Computed values

formula & space group & system & theory & calculated energy gap [eV] \\
\hline
monoclinic BeZnHg3Te5 & Pm & (001) plane strained biaxially by -3% & hybrid DFT (HSE06) & 0.7 \\
monoclinic Ge6Si5C3 & Cm & uniaxial strain ε = -2% along [001] & DFT (PBEsol) & 0.0 \\
tetragonal CuFeBi & P4/nmm & uniaxial strain ∥ [001]: +1.6%, transverse dimensions constant & HISS & 0.0 \\
trigonal Ni6PtGe4 & P3m1 & - & LAK & 0.0 \\
orthorhombic ordered SrHf0.5Zr0.5F6 & C222 & - & hybrid DFT (HSE06) & 8.9 \\
hexagonal Zr3Hf3GeSi2 & P-62m & - & DFT (PBEsol) & 0.0 \\
tetragonal RhPdAs & P4/nmm & uniaxial strain ε = -0.8% along [100] & DFT-LDA & 0.0 \\
monoclinic Y2Ni2CGe2 & C2/m & under 8 GPa & DFT (PBEsol) & 0.0 \\